Simulation summary

Q: What does GGA-PBEsol give for Ag3CuLi4Sr4O8 [Pm]?
A: The calculated energy gap is 1.74 eV.

Q: What does r²SCAN give for the (10-10) facet of Al3AuSc2 [P63/mmc] (4.6 Å film)?
A: The average nearest-neighbor distance is 2.756 Å, the vertical distance between the film's topmost and bottommost nuclei is 3.574 Å and the shortest nearest-neighbor distance is 2.563 Å.

Q: What does GGA-PBEsol give for the (110) surface of Co5Ga4Al [P4/mmm] (8.0 Å film)?
A: The surface energy is 1.87 J/m².

Q: What does r²SCAN give for the (010) facet of AgScTe2O8 [Cmmm] (10.7 Å film)?
A: The surface energy is 0.31 J/m².

Task: estimate the HISS+SOC result for the (100) facet of ordered PbSe0.75Te0.25 [Imm2] (9.3 Å film).
Answer: electron affinity 4.26 eV

Q: What does vdW-DF2 give for Ni3PtCo3Mn [Pmm2]?
A: The density of states N(E) averaged over approximately EF ± 0.4 eV is 1.436 states/eV per atom, the spin polarization near the Fermi level is -14.69 % and the largest on-site spin moment is 2.607 Bohr magnetons.

Task: estimate the HSE result for the (100) facet of ZnLiFrPo2 [I-4m2] (9.1 Å film).
Answer: electron affinity 3.05 eV

Task: estimate the optB86b-vdW result for Cd substituting for Mg in MgIr2In [Fm-3m] (1 in 8) (remark: doubtful: it includes the strain energy of another functional's geometry).
Answer: energy of substitution 1.33 eV

Q: What does LDA give for NiPdSb4 [P21/c] (remark: doubtful: it includes the strain energy of another functional's geometry)?
A: The ΔHf is -0.21 eV atom⁻¹.

Task: estimate the LDA result for the (110) facet of AlFe2Mo [Fm-3m] (4.1 Å film) (remark: not the ground state; doubtful).
Answer: electron work function 4.97 eV

Task: estimate the r²SCAN result for Nb_Mo in Mo2VTiO10 [P4] (1 in 4).
Answer: a-axis lattice constant 6.719 Å, c-axis length 4.078 Å, ⟨d⟩ from the doped site to its 4 NNs 1.844 Å and relative variation of the volume per atom 0.378 %

Task: estimate the HISS result for the (100) surface of Ta5W [Cmmm] (13.8 Å film).
Answer: calculated energy gap 0.00 eV